Simulation summary

With HSE06 ΔSCF on r2SCAN+rVV10 geometries, we obtain for a C atom (bonded to 3 H and N; one of 8 alike) of intact adsorbed Sn(NMe2)4 on non-crystalline Si3N4 functionalized with NH2 at 4.3 groups/nm² and NH at 4.3 groups/nm² (areal coverage of 0.86 per square nanometer) (remark: its lab check passed, but had no case like this; one small patch, and a learned potential made the glass; the surface is metastable, as it has a lower form; partly dissociated, with a bond stretched by over 18%; a bond of the surface opens) a core-level C 1s binding energy (from the vacuum level of the adsorbate-free surface, calibrated to one measured line) of 290.13 eV.
With PBEsol ΔSCF on r2SCAN+rVV10 geometries, we obtain for a C atom (bonded to 2 H, O and C) of intact adsorbed EtOH on bare m-ZrO2(-111) surface (areal coverage of 0.75 per square nanometer) (remark: its lab check passed, but had no case like this) a core-level C 1s binding energy (from the vacuum level of the adsorbate-free surface, calibrated to one measured line) of 291.77 eV.
With r2SCAN ΔSCF on r2SCAN+rVV10 geometries, we obtain for a C atom (in C2H5; bonded to 2 H and C, and to 3 W of the surface) of reacted GaEt3 (split into C4H10Ga (on W) and C2H5 (on W)) on clean W(110) (areal coverage of 0.88 per square nanometer) (remark: its lab check passed, but had no case like this; other products may be lower) a core-level C 1s binding energy (from the Fermi level, calibrated to one measured line) of 284.99 eV.
Calculations on a C atom (bonded to 3 H and Re) of gaseous methyltrioxorhenium (ReO3Me) (isolated molecule) with r2SCAN ΔSCF on r2SCAN+rVV10 geometries (remark: its lab check passed, but lacked some of these elements) yield a core-level C 1s binding energy (from the vacuum level, calibrated to one measured line) of 291.54 eV, a core-level C 1s binding-energy shift (relative to C bonded to 4 H in gaseous CH4) of 0.70 eV, an initial-state part of the C 1s shift (relative to C bonded to 4 H in gaseous CH4) of 1.75 eV and a final-state (screening) part of the C 1s shift (relative to C bonded to 4 H in gaseous CH4) of -1.05 eV.